Calculated properties

Within GGA-PBEsol, the (001) surface of D0a TaNi3 (13.5-Å-thick slab) is found to have a surface formation energy of 2.87 J/m².
Br substituting for Se (next to 2 Hf and 1 Pt) in HfPtS2Se2 (Pm) (1 in 8) was studied in HSE03 (remark: doubtful: the step to a band edge, which was taken from another method's bands, may not hold here), where its computed energy gap between occupied and unoccupied states equals 0.000 eV.